Computed values

According to r2SCAN on HSE06 geometries, the C_N–Zr_Al complex in wurtzite aluminum nitride (P6_3mc, No. 186) (charge +1, spin 1/2, about C3v symmetry, nucleus: Al with 4 N at 1.89 to 1.90 Å, 2.87 Å from the atom with the most spin) (remark: the isotropic part lacks core polarization) has an isotropic component of the aluminum-27 hyperfine interaction of 6.75 MHz and a ²⁷Al dipolar hyperfine coupling b (A_∥ = a_iso + 2b) of 0.30 MHz.
According to DD-PBE0 on HSE06 geometries, the Y_Al–Zn_Al complex in corundum (alumina) (charge +2, spin 3/2, about C1 symmetry, nucleus: Al with 6 O at 1.83 to 2.00 Å, 1.91 Å from the atom with the most spin) (remark: the ground state is unsure; the isotropic part lacks core polarization) has an isotropic component of the aluminum-27 hyperfine interaction of -8.59 MHz and a ²⁷Al dipolar hyperfine coupling b (A_∥ = a_iso + 2b) of 0.41 MHz.
According to DD-PBE0 on HSE06 geometries, the Al_Si–Al_Si complex in hafnium silicate (HfSiO4) (I4_1/amd, No. 141) (charge -1, spin 1/2, about Cs symmetry, nucleus: Al with 4 O at 1.72 to 1.73 Å, part of the defect, 3.29 Å from the atom with the most spin) (remark: this charge is never the stable one; the isotropic part lacks core polarization) has an isotropic component of the aluminum-27 hyperfine interaction of -2.90 MHz and a ²⁷Al dipolar hyperfine coupling b (A_∥ = a_iso + 2b) of 0.42 MHz.
According to PBEsol on HSE06 geometries, Al on Zr's site next to Cl on O's site in monoclinic ZrO2 (P21/c) (charge +1, spin 1/2, on the O site with 3 Zr at a mean 2.09 Å, about C1 symmetry, nucleus: Al with 5 O at 1.81 to 2.04 Å and 1 Cl at 2.31 Å, part of the defect, 3.16 Å from the atom with the most spin) (remark: this charge is never the stable one; the isotropic part lacks core polarization) has an isotropic component of the aluminum-27 hyperfine interaction of 0.73 MHz and a ²⁷Al dipolar hyperfine coupling b (A_∥ = a_iso + 2b) of 0.36 MHz.